formula	space group	theory	DOS at the Fermi level [per eV per atom]
orthorhombic Co₃Ni	Pmm2, #25	DFT-r2SCAN	0.79
SmMn4Co8	I4/mmm	DFT-r2SCAN	0.55
cubic Ca₂P	Fm3̄m, #225	r2SCAN+rVV10	0.37
Ta4VMo3	Pmmm	DFT-r2SCAN	0.78